First-principles data

1. GaAs (gallium(III) arsenide), arsenic–vacancy defect pair (As_Ga–v_Ga), charge 0, spin 1/2, about C1 symmetry, nucleus: As with 4 Ga at 2.46 to 2.48 Å, 4.06 Å from the atom with the most spin: DD-PBE0 on HSE06 geometries (remark: probably depends on the cell's size) ⁷⁵As nuclear quadrupole coupling constant 20.2 MHz, spin-up minus spin-down electron count in the atom's Voronoi cell 0.041 electrons